First-principles data

compound; case; functional; remark; initial-state O 1s binding-energy shift (relative to its element's mean in the defect-free film) [eV]; initial-state O 1s binding-energy shift (relative to the same atom without the defect) [eV]
amorphous In-Ga-Zn-O (In:Ga:Zn = 1:4:1); "O atom (bonded to 1 In, 1 Ga and 1 Zn; 3.66 Å from the defect) at an O vacancy (charge +2; the missing O was bonded to 1 Ga and 2 Zn; nearest metals Ga at 2.2 Å, Zn at 2.4 Å, Zn at 2.6 Å, Ga at 3.2 Å and Ga at 3.5 Å)"; r2SCAN; "not checked against measurements; a learned potential made the glass; includes a lasting rearrangement of the glass; without the cell's charged background, about 0.2 eV higher per unit of positive charge; with the core hole its sign may differ"; 0.05; -0.13
amorphous In-Zn oxide (In:Zn = 2:1); "O atom (neighbours In at 2.09 Å (which has 5 O), In at 2.15 Å (6 O), In at 2.18 Å (5 O), In at 2.31 Å (6 O); 2.48 Å from the defect) at an O vacancy (charge +2; the missing O was bonded to 4 In; nearest metals In at 2.1 Å, In at 2.3 Å, In at 2.5 Å, In at 2.6 Å and In at 3.3 Å)"; r2SCAN; "not checked against measurements; a learned potential made the glass; without the cell's charged background, about 0.2 eV higher per unit of positive charge; with the core hole its sign may differ"; 0.22; 0.70
amorphous In-Ga-Zn-O (In:Ga:Zn = 1:3:2); "O atom (bonded to 1 In, 1 Ga and 2 Zn; 3.38 Å from the defect) at an O vacancy holding one H (charge -1; as H on metal; the missing O was bonded to 2 Ga and 1 Zn; nearest metals Ga at 1.6 Å, Zn at 1.7 Å, Ga at 1.9 Å, Ga at 2.9 Å and Zn at 3.4 Å)"; r2SCAN; "not checked against measurements; a learned potential made the glass; it may ionize in a larger cell; metals trap two of the electrons, and in HSE06 such forms are almost never as stable as charge +1; without the cell's charged background, about 0.2 eV higher per unit of positive charge; with the core hole its sign may differ"; -0.05; -0.20
amorphous In-Ga-Zn oxide (In:Ga:Zn = 5:1:6); "O atom (bonded to 2 In, 1 Ga and 1 Zn; to 3 In and 1 Ga without the defect; 2.76 Å from the defect) at an O vacancy holding one H (charge +1; as H on metal; the missing O was bonded to 2 In and 1 Ga; nearest metals Ga at 1.8 Å, In at 2.5 Å, In at 2.5 Å, Zn at 3.2 Å and In at 3.6 Å)"; r2SCAN; "not checked against measurements; a learned potential made the glass; without the cell's charged background, about 0.2 eV higher per unit of positive charge; with the core hole its sign may differ"; -0.27; 0.04